Computed values

Pd$_{2}$PtGe$_{2}$ (No. 36), (100) surface plane, 3.8 Å film by HSEsol -> calculated bandgap 0.00 eV
Ti6MoCo5 (Cmmm) by DFT-r2SCAN -> calculated bandgap 0.00 eV
PdCu$_{5}$ (No. 65), (100) surface plane, 3.7 Å film by DFT-HSE06 -> calculated bandgap 0.00 eV
MgScZrIr (No. 216), (110) surface plane, 18.8 Å film by HISS -> calculated bandgap 0.00 eV
YNiZnSi2 (I-4m2) by DFT-PBEsol -> calculated bandgap 0.00 eV
ordered CdS$_{0.5}$Se$_{0.5}$ (No. 59), (100) surface plane, 5.8 Å film by rMS-RPBEl -> calculated bandgap 0.00 eV
TiCoGeSi (No. 31) by v2-sregTM -> calculated bandgap 0.00 eV
Ca$_{3}$Mg$_{4}$Y$_{2}$ (No. 164) by DFT-r2SCAN -> calculated bandgap 0.00 eV
Ca$_{6}$HfS$_{8}$ (No. 225) by r2SCAN0 -> calculated bandgap 4.26 eV
MgPb$_{2}$S$_{3}$ (No. 71), (100) surface plane, 7.9 Å film by DFT-HSE06 -> calculated bandgap 2.34 eV
ScInZnSe$_{3}$ (No. 11) by HSEsol -> calculated bandgap 1.47 eV
ordered BeHg$_{0.5}$Zn$_{0.5}$Se$_{2}$ (No. 8), (010) surface plane, 9.7 Å film by DFT-HSE06 -> calculated bandgap 2.57 eV